DFT results

- Sc2In3GaN6 (#12), neutral antisite Ga on the In sublattice (site 1 of 2), 36-atom supercell, referenced to the pure elements: MACE-MPA-0+D3(BJ) (machine-learned potential) formation energy E_f -0.52 eV
- TiCu3Zn4 (#123), neutral antisite Zn on the Ti sublattice, 32-atom supercell, referenced to the pure elements: HSE06 (remark: doubtful: it includes the strain energy of another functional's geometry) formation energy E_f 0.16 eV
- Au4Ag3Al (#123), neutral Au vacancy defect (13-fold site), 32-atom supercell, referenced to the pure elements: r²SCAN formation energy E_f 0.70 eV
- Sc3In2Al (#123), neutral Sc vacancy defect (next to 8 In and 4 Sc), 24-atom supercell, referenced to the pure elements: TM (remark: doubtful: it includes the strain energy of another functional's geometry) formation energy E_f 1.70 eV
- K2H6SnO6 (R-3), neutral H vacancy, 60-atom cell, from the pure elements: HSE06 formation energy E_f 2.99 eV
- Sc3SeS2 (#71), neutral Se vacancy defect, 30-atom supercell, referenced to the pure elements: r2SCAN+SOC (remark: doubtful: it includes the strain energy of another functional's geometry) formation energy E_f 3.72 eV
- AcZn2PN4 (#121), neutral Ac vacancy defect, 32-atom supercell, referenced to the pure elements: PET-OMat-S (machine-learned potential) formation energy E_f 7.00 eV
- SrLaRh2N2 (P-4m2), neutral Sr vacancy, 24-atom cell, from the pure elements: PBEsol (remark: doubtful) formation energy E_f 4.04 eV
- HfNbCSn (#164), neutral C vacancy defect (next to 6 Hf), 32-atom supercell, referenced to the pure elements: optB88-vdW (remark: doubtful: it includes the strain energy of another functional's geometry) formation energy E_f 3.60 eV
- AuSb2F12 (#2), neutral F vacancy defect (site 2 of 6), 30-atom supercell, referenced to the pure elements: HSE06+D3(BJ) (remark: doubtful: it includes the strain energy of another functional's geometry) formation energy E_f 2.23 eV
- LaPtBi (P63mc), neutral Pt vacancy, 54-atom cell, from the pure elements: r²SCAN formation energy E_f 0.80 eV
- CdO (Fm-3m), neutral O interstitial, 32-atom cell, O-rich: MACE-MPA-0 (machine-learned potential) formation energy E_f 1.18 eV
- MgCd5Se2Te4 (#156), neutral Se vacancy defect (site 1 of 2), 36-atom supercell, referenced to the pure elements: r2SCAN+D3(BJ)-ATM formation energy E_f 3.25 eV
- CoPt2Ni2 (I4mm), neutral Pt vacancy (next to 4 Co, 4 Ni and 4 Pt), 25-atom cell, from the pure elements: MACE-MPA-0 (machine-learned potential) formation energy E_f 1.76 eV
- TiVMoCo (#216), neutral antisite Co on the Mo sublattice, 32-atom supercell, referenced to the pure elements: r2SCAN+rVV10 formation energy E_f -0.42 eV
- Pd4Ge (Cmmm), neutral H interstitial, 30-atom cell, Ge-rich: LDA (remark: doubtful: it includes the strain energy of another functional's geometry) formation energy E_f -0.61 eV
- Hg2SiTe4 (#121), neutral Si vacancy defect, 35-atom supercell, referenced to the pure elements: vdW-DF2 (remark: doubtful: it includes the strain energy of another functional's geometry) formation energy E_f 1.20 eV
- Si8Ge3Sn5 (P1), neutral Si vacancy (site 1 of 8), 32-atom cell, from the pure elements: HSE06 (remark: doubtful: it includes the strain energy of another functional's geometry) formation energy E_f 2.40 eV
- elpasolite K2LiAlH6, neutral Li vacancy defect, 40-atom supercell, referenced to the pure elements: LDA (remark: doubtful: it includes the strain energy of another functional's geometry) formation energy E_f 2.76 eV
- ScAgTe2 (#10), neutral antisite Ag on the Te sublattice (site 2 of 2), 32-atom supercell, referenced to the pure elements: PET-OMat-S (machine-learned potential) formation energy E_f 1.93 eV
- Fe4Pt3Ni5 (Pm), neutral Ni vacancy (site 3 of 3), 24-atom cell, from the pure elements: PBEsol formation energy E_f 1.73 eV
- CaZnGe (P-6m2), neutral Zn vacancy (site 1 of 2), 36-atom cell, from the pure elements: mBEEF (remark: doubtful: it includes the strain energy of another functional's geometry) formation energy E_f 1.16 eV
- HfZr3CN3 (#221), neutral N vacancy defect, 32-atom supercell, referenced to the pure elements: optPBE-vdW formation energy E_f 3.70 eV
- LiRuF6 (#149), neutral Xe interstitial, 24-atom supercell, referenced to the pure elements: PET-OMat-S (machine-learned potential) formation energy E_f 4.43 eV